Simulation summary

We ran DFT (r2SCAN) on the (01-15) surface of Ni3Ga3Al [R3m] (remark: on the first side of (01−15), next to Ni) and found that its barrier to splitting adsorbed H2 in r2SCAN is 0.22 eV, its energy of H2's fragments side by side in r2SCAN is -0.52 eV and its transition-state energy for splitting H2 in r2SCAN is -0.03 eV.
We ran r2SCAN+rVV10 on Al4Sb2Te2Se [Cmc21] and found that its volume is 30.1 Å³/atom.
We ran DFT (r2SCAN) on monoclinic Li₁₂Mg₃Hf₂Zr₇N₁₈ [Cm] and found that its shear modulus is 108 GPa and its Young's modulus is 260 GPa.
When orthorhombic ordered In₀.₂₅Al₀.₇₅Sb [Pmc2₁] is calculated with DFT (r2SCAN), the electronic permittivity by r2SCAN is 10.79.
When orthorhombic Gd₃NbO₇ [Cmcm] is calculated with DFT (r2SCAN), the calculated band gap is 3.23 eV.
When GeW2TeSe4 [P3] is calculated with DFT (r2SCAN), the volume is 25.9 Å³/atom.
We ran r2SCAN+rVV10 on Sc3RhS6 [Fdd2] and found that its bulk modulus is 66 GPa.
When tetragonal Th₂MgZnAs₂N₂ [P4̄m2] is calculated with DFT (r2SCAN), the shear modulus is 46 GPa and the Young's modulus is 115 GPa.
We ran r2SCAN+D4 on rhombohedral Bi₂Se₂S [R3̄m] and found that its shear modulus is 19 GPa and its Young's modulus is 48 GPa.
We ran DFT (r2SCAN) on Sc2Cu2Ag [I4/mmm] and found that its shear modulus is 37 GPa and its Young's modulus is 98 GPa.
When orthorhombic MgB₁₂C₂ is calculated with hybrid DFT (HSE06), the calculated least direct gap is 3.09 eV.
We ran RPBE on the (110) surface of Ni2CuSn [Fm-3m] and found that its adsorption energy of H by RPBE is -0.36 eV.
We ran hybrid DFT (HSE06) on Ag2BeGeO4 [I-4] and found that its calculated band gap is 2.21 eV.
When KCu2NiO6 [Cmcm] is calculated with DFT (r2SCAN) (remark: the magnetic order is undecided), the largest atomic moment is 0.74 μB, the magnetisation is 0.26 T, the size of the spin polarisation at Fermi level is 100 % and the lead of parallel spins over the best other order is 0.0 meV per magnetic atom.
We ran r2SCAN+rVV10 on hexagonal MgHf [P6̄m2] and found that its density is 7.54 g/cm³, its energy above competing phases is 38 meV/atom, its cohesive energy is 4.21 eV/atom and its states at Fermi level is 0.51 per eV per atom.
When Ge3Si [P3m1] is calculated with DFT (r2SCAN), the shear modulus is 60 GPa and the Young's modulus is 142 GPa.
When rhombohedral SrMgS₂ [R3̄m] is calculated with r2SCAN+rVV10, the net moment is 0.00 μB/atom.
When trigonal Hf₂Zr₅TlC₆Bi [P3m1] is calculated with DFT (r2SCAN), the density is 9.01 g/cm³, the energy above competing phases is 47 meV/atom, the cohesive energy is 6.95 eV/atom and the states at Fermi level is 0.27 per eV per atom.
When tetragonal BaAg₂O₄(110) surface [I4₁/a] is calculated with DFT (r2SCAN), the work function is 5.03 eV.
We ran DFT (r2SCAN) on triclinic TlCaPb₂SnV₃O₁₂(010) surface [P1̄] and found that its surface energy is 0.32 J/m2.
We ran DFT (r2SCAN) on tetragonal Bi₂PtO₄ [P4/ncc] and found that its density is 9.95 g/cm³, its energy above competing phases is 26 meV/atom, its cohesive energy is 4.14 eV/atom and its states at Fermi level is 0.15 per eV per atom.
We ran DFT (r2SCAN) on Pr2IrAg [P21/m] (remark: 4f moments left out) and found that its net moment is 0.00 μB/atom.
We ran DFT (r2SCAN) on α-lithium nitride and found that its bulk modulus is 56 GPa.
We ran DFT (r2SCAN) on Ir2Te3 [R-3c] and found that its energy of formation is -0.26 eV/atom.
When rhombohedral Be₇O₆S [R3] is calculated with hybrid DFT (HSE06), the calculated least direct gap is 6.64 eV.
When monoclinic NaY₁₁C₆ [Cm] is calculated with DFT (r2SCAN), the elongation of the equilibrium shape is 1.01, the flatness of the equilibrium shape is 1.46, the share of the equilibrium shape on its main form of face is 34 %, the mean surface energy of the equilibrium shape is 0.93 J/m², the formation energy of a 5 nm particle is -0.124 eV per atom and the sphericity of the equilibrium shape is 0.87.
When interstitial H in BiCuI4 [P4122] is calculated with the study of a defect (r2SCAN+rVV10, against HSE06's band edges), the defect's formation energy in mid-gap, under the growth that favours it is 1.58 eV and the formation energy of interstitial H⁺ at the valence-band top is 0.58 eV.
We ran r2SCAN+rVV10 on tetragonal HgCdBe₂Te₄ [I4̄] and found that its binding energy of a hydrogen-like acceptor is 38.2 meV, its orbital radius of a hydrogen-like acceptor is 15.6 Å and its static permittivity that screens a point charge is 12.1.
When trigonal Ba₂Bi₂O₅ [P3̄] is calculated with r2SCAN+rVV10, the net moment is 0.00 μB/atom.
When monoclinic CoNiSi₂ [P2₁] is calculated with DFT (r2SCAN), the shear modulus is 100 GPa and the Young's modulus is 262 GPa.
When rhombohedral Li₆Cu₇ [R3̄m] is calculated with DFT (r2SCAN), the net moment is 0.00 μB/atom.
When Lu6Rh8O21 [C2/c] is calculated with DFT (r2SCAN), the density is 9.44 g/cm³, the cohesive energy is 5.84 eV/atom and the states at Fermi level is 0.114 per eV per atom.